Calculated properties

Crystal; Space group; System; Functional; Remark; Result
Ba3Sn2GeF18; R32; -; DFT-PBEsol; -; optical transition energy (median) 13.27 eV
SnGeO2; Pc; -0.5% biaxial strain in the (010) plane; rev-vdW-DF2; -; "optical transition energy (median) 4.662 eV; E_strain 0.249 meV atom⁻¹; half-trace of the in-plane stress tensor (compression negative) -0.241 GPa"
HfZrTiSnS8; P2/m; -; SCAN; -; optical transition energy (median) 4.037 eV
FH5Rb2Sn; #107; +2.25% strain along [100], no Poisson relaxation; DFT-r2SCAN; -; "optical transition energy (median) 8.020 eV; E_strain 0.423 meV atom⁻¹; applied uniaxial stress (σ > 0 for tension) 0.574 GPa"
rubidium sodium cobalt hydride (Rb2NaCoH6); #164; +3.6% shear deformation between [0001] and [1-100]; mBJ; -; optical transition energy (median) 9.866 eV
SbAs3Se2Te4; Pm; -; BEEF-vdW; -; optical transition energy (median) 1.869 eV
Ag2HgS3SeSn; #8; -; MS0; doubtful: so small a gap may close between the k-points; optical transition energy (median) 3.322 eV
lithium tantalum bismuth oxide (Li2TaBiO6); #146; +4.5% shear deformation between [0001] and [11-20]; DFT-r2SCAN; -; "optical transition energy (median) 6.288 eV; E_strain 7.099 meV atom⁻¹; shear stress component 4.598 GPa"
CuGa4AlTe8; P-42m; -1.5% uniaxial strain along [001]; DFT-PBEsol; -; "optical transition energy (median) 3.086 eV; E_strain 0.779 meV atom⁻¹; applied uniaxial stress (σ > 0 for tension) -0.544 GPa"
AsAu2GaSe4; #82; -; DFT-r2SCAN; -; optical transition energy (median) 2.273 eV
C2N4Si; #224; +3.6% (111) biaxial strain; G0W0+BSE; doubtful: the result may have an error that comes from the set-up or the analysis; optical transition energy (median) 8.170 eV
copper zinc tin sulfide (Cu2ZnSnS4); #31; pressure: 12 GPa; GAM; -; optical transition energy (median) 5.635 eV